MnGa (P2₁3) / r2SCAN meta-GGA / total magnetic moment per atom 1.59 μB/atom
Mg₃Sc₄Ir (P4/mmm) / PBEsol+SOC (remark: doubtful) / total magnetic moment per atom 0.01 μB/atom
KFePb2O6 (R3) / DFT-LDA (remark: not the ground state; doubtful: it relaxed to a cell whose proportions differ from the given one's by over 8%) / total magnetic moment per atom 0.16 μB/atom
MnScAlS2Se2 (P1) / BEEF-vdW / total magnetic moment per atom 0.71 μB/atom
Mn₂InGa (P4/mmm) / r²SCAN+SOC / total magnetic moment per atom 1.80 μB/atom
Cu2MoBr6 (R-3) / optB86b-vdW / total magnetic moment per atom 0.22 μB/atom
CaMn2P2 (P-3m1), -0.75% uniaxial strain along [0001] / DFT-LDA / total magnetic moment per atom 0.81 μB/atom
Ba₂CrTaSO₅ (I4mm) / WC (remark: not the ground state) / total magnetic moment per atom 0.30 μB/atom
FeCo₂AlC (P4/mmm), +1% biaxial strain in the (100) plane / HSE06 hybrid DFT / total magnetic moment per atom 1.01 μB/atom
MgFePt2 (P4/mmm), +0.5% biaxial strain in the (001) plane / revTPSS / total magnetic moment per atom 0.90 μB/atom
ZrVI₆ (P3̄1m) / HSE06+D3(BJ) (remark: not the ground state) / total magnetic moment per atom 0.38 μB/atom
FeAg₂Cu (P4/mmm) / r²SCAN+SOC / total magnetic moment per atom 0.76 μB/atom
LaOsH6 (R-3m) / SCAN+rVV10 / total magnetic moment per atom 0.12 μB/atom
AlB2-type CrB2 (P6/mmm), +2.25% biaxial strain in the (11-20) plane / GGA-PBEsol / total magnetic moment per atom 0.28 μB/atom
LaCoSi (P4/nmm) / rMS-RPBEl / total magnetic moment per atom 0.12 μB/atom
Ce₂O₂S (P3̄m1) / r2SCAN meta-GGA / total magnetic moment per atom 0.40 μB/atom
CoO (P42/mmc) / OFR2 / total magnetic moment per atom 0.19 μB/atom
NbCo₂Zn (Fm3̄m), +1.2% biaxial strain in the (001) plane / GGA-PBEsol / total magnetic moment per atom 0.23 μB/atom
MgMnPt₂ (Pmmm), at 4.5 GPa / TASK / total magnetic moment per atom 0.00 μB/atom
AgMnO2 (C2/m), +2% biaxial strain in the (100) plane, other dimensions held / r2SCAN meta-GGA (remark: not the ground state) / total magnetic moment per atom 1.00 μB/atom
Cs2MoF5 (P4/mmm), -1.5% biaxial strain in the (001) plane / DFT-LDA (remark: not the ground state) / total magnetic moment per atom 0.38 μB/atom
Fe₂InB₂ (Cmmm), on the lattice of Fe2AlB2 / rMS-RPBEl / total magnetic moment per atom 0.55 μB/atom
BaMn₂BiAs (I4mm) / DFT-LDA (remark: not the ground state) / total magnetic moment per atom 0.79 μB/atom
Sr6AlFeO2 (Fm-3m), -1% uniaxial strain along [111] / HSE06 hybrid DFT / total magnetic moment per atom 0.11 μB/atom
MnPd₂PtO₆ (Cmmm), +1.5% biaxial strain in the (001) plane / GGA-PBEsol / total magnetic moment per atom 0.33 μB/atom
SrNi₂Cu₃ (P6/mmm), on the lattice of SrNi2Zn3 / MS0 / total magnetic moment per atom 0.08 μB/atom
MnAu₂ (Immm) / AM05 / total magnetic moment per atom 1.34 μB/atom [lab value: MnAu2 (tetragonal, I4/mmm): saturation moment per atom 1.13 μB (in a saturating field, field-induced ferromagnetic state, fields up to 300 kOe, pulsed-field magnetization)]
Ba₂Mn₄PbGe₃ (Amm2) / SOGGA / total magnetic moment per atom 0.80 μB/atom
Ni3In (P63/mmc) / r2SCAN meta-GGA / total magnetic moment per atom 0.22 μB/atom
MnTiF₆ (Fm3̄m), +2% uniaxial strain along [111] / MS-B86bl / total magnetic moment per atom 0.62 μB/atom
MnPb₂ (I4/mcm), on the lattice of MnSn2 / rev-vdW-DF2 / total magnetic moment per atom 0.76 μB/atom
Ta₂IrCo₃ (R3̄m) / WC / total magnetic moment per atom 0.34 μB/atom